- hexagonal CoS(10-10) surface, 11.4 Å thick layer: MS-PBEl (remark: doubtful: it includes the strain energy of another functional's geometry) surface energy 0.56 J/m²
- Sc2AgSi2 (P4/mbm), Zr substituting for Sc, 1 in 12: PET-OMat-S (machine-learned potential) energy of substitution -0.05 eV
- Hf3ZrS7Se (P3m1), substitutional Sb impurity at the Hf site (Sb_Hf) (site 2 of 3), 1 of 12 replaced: r2SCAN+D3(BJ) lattice constant a 3.667 angstrom, unit-cell parameter c 23.67 angstrom, ⟨d⟩ from the doped site to its 6 NNs 2.649 angstrom, ΔV/V (per-atom volumes) 0.778 %
- Ti9Zn3C2N (P-3m1): DFT-LDA (remark: doubtful: it includes the strain energy of another functional's geometry) ΔE_f -0.71 eV atom⁻¹
- Mn2CoZn (P4mm), substitutional Cu impurity at the Co site (Cu_Co), 1 of 8 replaced: GGA-PBEsol (remark: doubtful) DOS within ~0.4 eV of E_F 0.999 states/eV per atom, spin polarisation near the Fermi level 34.75 %, M_tot per cell 13.28 μ_B, largest on-site spin moment 2.194 μ_B
- Mg3NiIn3Ge2(10-10) surface (P-62m), 6.3 Å thick layer: GGA-PBEsol DOS within ~0.2 eV of E_F 0.479 states/eV per atom
- SrPbGeSe4 (Ama2): r²SCAN volume per atom 29.2 Å^3/atom
- InAlSe2(001) surface (C2/c), 9.8 Å thick layer: HISS computed lowest direct bandgap 2.225 eV
- CaTi2WO8(100) surface (C2/m), 7.0 Å thick layer: HSE computed lowest direct bandgap 4.612 eV
- RhAsS(001) surface (P213), 5.8 Å thick layer: r2SCAN+D3(BJ) surface energy 1.42 J/m²
- La2Rh2Zn (C2/c), (001) surface, 11.5 Å film: r²SCAN surface energy 1.27 J/m²
- CaAlGeO4F (C2/c): GGA-PBEsol computed bandgap 4.18 eV
- chalcopyrite CuInSe2, substitutional Ni impurity at the Cu site (Ni_Cu), 25% Ni-doped: PBEsol+DMFT highest long-lived on-site d-electron moment in the paramagnetic (PM) phase 0.923 μ_B, max. d-shell μ_inst 1.038 μ_B
- Fe4Pt5(110) surface (I4/mmm), 22.7 Å thick layer: r2SCAN+rVV10 DOS within ~0.2 eV of E_F 0.763 states/eV per atom, spin polarisation near the Fermi level -52.57 %, largest on-site spin moment 3.456 μ_B
- Ca3Ag2Al9 (C2/m), neutral N at an interstitial site (N_i), relative to the pure elements, supercell of 28 atoms: rSCAN (remark: doubtful: it includes the strain energy of another functional's geometry) ΔE_f -1.19 eV
- CoPt5 (Cmmm), (010) surface, 17.4 Å film: r²SCAN DOS within ~0.2 eV of E_F 0.981 states/eV per atom, spin polarisation near the Fermi level -7.79 %, largest on-site spin moment 2.357 μ_B
- Ta4MoS3Se7 (R3m), neutral vacancy on the S sublattice (V_S) (site 3 of 3), periodic cell with 45 atoms: r2SCAN+D3(BJ) average outward displacement of the defect's nearest neighbors 0.279 angstrom, maximum host-atom displacement Δr_max 0.658 angstrom
- CaLaPd2As2 (P-3m1), neutral vacancy on the As sublattice (V_As), periodic cell with 24 atoms: r2SCAN+SOC (remark: doubtful) DOS within ~0.4 eV of E_F 0.313 states/eV per atom
- Sc2SiO5 (I41/amd): r2SCANh computed bandgap 4.19 eV
- Mg3CdHf4Pt6 (Pm): r²SCAN mixing energy relative to Mg2Hf2Pt3 and Cd2Hf2Pt3 in the R3m structure 7.153 meV/atom
- Mg2ZrPt3 (P-3m1): r2SCAN+SOC DOS within ~0.4 eV of E_F 0.464 states/eV per atom
- PtAgO2 (P2/m): MACE-MPA-0 (machine-learned potential) volume per atom 14.2 Å^3/atom
- Sc6AlN7(001) surface (C2/m), 13.8 Å thick layer: GGA-PBEsol E_vac − E_VBM 3.63 eV
- Ti2TeSe6, sheet: GGA-PBEsol E_vac − E_VBM 5.35 eV
- Ti6NO (R-3), neutral vacancy on the Ti sublattice (V_Ti), periodic cell with 32 atoms: r²SCAN average outward displacement of the defect's nearest neighbors -0.008 angstrom, maximum host-atom displacement Δr_max 0.117 angstrom
- TiRh2Al3(110) surface (P4/mmm), 4.2 Å thick layer: r2SCAN+SOC workfunction 4.53 eV
- InSn5 (Cmmm), (010) surface, 14.4 Å film: GGA-PBEsol (remark: doubtful) DOS within ~0.2 eV of E_F 0.494 states/eV per atom
- Ti3AuN2 (P63/mmc), neutral vacancy on the Au sublattice (V_Au), periodic cell with 48 atoms: r²SCAN DOS within ~0.4 eV of E_F 0.563 states/eV per atom
- Hf5MnRh4 (P4/mmm), (101) surface, 9.4 Å film: HSE workfunction 3.69 eV
- HfZrN2O (I4mm), neutral vacancy on the O sublattice (V_O), relative to the pure elements, supercell of 25 atoms: r2SCAN+D3(BJ) ΔE_f 6.65 eV
- SbSeCl (R-3m): TASK orientationally averaged effective hole mass (harmonic average) 1.468 m_0
- La2Cu4Ge3As (P4mm), substitutional Zn impurity at the Ge site (Zn_Ge) (site 1 of 3), 1 of 9 replaced: HSE energy of substitution 0.81 eV